Computed values

MgAg7 [Fm-3m], (1 1 1) facet; r2SCAN; surface energy σ: 0.91 J/m^2
Mg9Si5 [P63/m], (11-20) surface; r2SCAN; surface energy σ: 0.95 J/m^2
HgGaAlGeAs4 [I-4], (100) surface; r2SCAN; surface energy σ: 0.63 J/m^2
TiSn3O8 [Pc], (1 3 0) facet; r2SCAN; surface energy σ: 1.38 J/m^2